Q: What does r2SCAN give for Zr6TiSb2 (P-62m)?
A: The interband ε2 (3 eV) is 15 and the interband ε2 (5 eV) is 9.7.

Q: What does r2SCAN give for Au3InGa7 (R-3c)?
A: The interband ε2 (3 eV) is 13 and the interband ε2 (5 eV) is 3.9.

Q: What does r2SCAN give for Ca3Pd4Si2 (C2/m)?
A: The interband ε2 (0.5 eV) is 60, the interband ε2 (0.75 eV) is 34, the interband ε2 (1 eV) is 26, the interband ε2 (1.25 eV) is 19, the interband ε2 (1.5 eV) is 17 and the interband ε2 (2 eV) is 11.

Q: What does r2SCAN give for YNi2GeSi (I4mm)?
A: The interband ε2 (0.5 eV) is 54, the interband ε2 (0.75 eV) is 37, the interband ε2 (1 eV) is 22, the interband ε2 (1.25 eV) is 14, the interband ε2 (1.5 eV) is 12 and the interband ε2 (2 eV) is 9.5.